Calculated properties

optB88-vdW//r2SCAN+rVV10 run on amorphous HfO2 with 6.7 OH/nm², reaction SiMe2(nOct)(NMe2) → SiMe2(nOct)* + NMe2* (SiMe2(nOct)(NMe2) = (dimethylamino)dimethyl(octyl)silane), in-plane cell area 2.39 nm² (remark: not checked against measurements; one patch of a glass that a learned potential made; other bonds change too) finished: energy of the adsorbed products relative to the separated reactants = -1.25 eV